Simulation summary

With DFT-r2SCAN, we obtain for BaCuSO (Pmmm, #47) (under uniaxial strain of -0.75% in the [001] direction) a longest center-to-vertex distance in the S coordination polyhedron of 2.187 Å. Calculations on In2GeS (Pmn21, #31) with DFT-r2SCAN yield a longest center-to-vertex distance in the S coordination polyhedron of 2.707 Å. With rev-vdW-DF2, we obtain for HoSCl (Pmmn, #59) (at p = 2 GPa) a longest center-to-vertex distance in the S coordination polyhedron of 2.717 Å and a ΔV/V0 of -6.130 %. Calculations on PbGe2SSe2 (Imm2) (at 6 GPa) with DFT-r2SCAN yield a longest center-to-vertex distance in the S coordination polyhedron of 2.808 Å and a ΔV/V0 of -11.59 %. With DFT-HSE06, we obtain for Mg2Zn3S5 (Imm2, #44) (under uniaxial strain of -1% in the [010] direction) a longest center-to-vertex distance in the S coordination polyhedron of 2.440 Å and a mean transverse normal strain of 0.318 %. Calculations on CH4N2S (thiourea) (P21/c, #14) (at p = 2 GPa) with HSE06+D3 yield a longest center-to-vertex distance in the S coordination polyhedron of 1.617 Å and a ΔV/V0 of -10.83 %. With DFT-HSE06, we obtain for Mg4ZnSSe4 (P1) a longest center-to-vertex distance in the S coordination polyhedron of 2.463 Å. With DFT-PBEsol, we obtain for InBiS2 (C2/m, #12) (at p = 3 GPa) a longest center-to-vertex distance in the S coordination polyhedron of 2.720 Å and a ΔV/V0 of -4.696 %. With HSE06+D3, we obtain for CS2 (carbon disulfide) (Cmce, #64) (at p = 2 GPa) a longest center-to-vertex distance in the S coordination polyhedron of 1.540 Å and a ΔV/V0 of -22.44 %. With HSE06+D3, we obtain for Te2O2SeS (Pm) (-2% biaxial strain in the (001) plane) a longest center-to-vertex distance in the S coordination polyhedron of 2.474 Å. Calculations on S (sulfur) (C2/c, #15) (at p = 1.5 GPa) with HSE06+D3 yield a longest center-to-vertex distance in the S coordination polyhedron of 2.132 Å and a ΔV/V0 of -13.70 %. With r2SCAN+rVV10, we obtain for Ti2NbMoS8 (Pmm2, #25) (under uniaxial strain of +2% in the [100] direction) a longest center-to-vertex distance in the S coordination polyhedron of 2.474 Å and a mean transverse normal strain of -0.461 %. Calculations on K2MnS2 (Ibam, #72) (under uniaxial strain of +1.5% in the [100] direction) with DFT-r2SCAN yield a longest center-to-vertex distance in the S coordination polyhedron of 2.442 Å and a mean transverse normal strain of -0.497 %. With DFT-r2SCAN, we obtain for ZnCdHg3S2Te3 (Pm) (-1% biaxial strain in the (001) plane) a longest center-to-vertex distance in the S coordination polyhedron of 2.698 Å and a strain perpendicular to the (001) plane of 0.795 %. Calculations on C3S2 (carbon subsulfide) (Cmce, #64) with HSE06+D3 yield a longest center-to-vertex distance in the S coordination polyhedron of 1.542 Å. With DFT-r2SCAN, we obtain for Ag5SbS4 (C2/m, #12) (under uniaxial strain of +1% in the [100] direction) a longest center-to-vertex distance in the S coordination polyhedron of 2.927 Å and a mean transverse normal strain of -0.409 %.